First-principles data

Pt₄Ti(0 0 1) slab (Imma), 14.0 Å thick film by HISS (remark: doubtful: it includes the strain energy of another functional's geometry) → surface energy 1.99 J/m²
ZnCuHf(101̄0) slab (P6̄2m), 5.8 Å thick film by PBEsol → surface energy 2.36 J/m²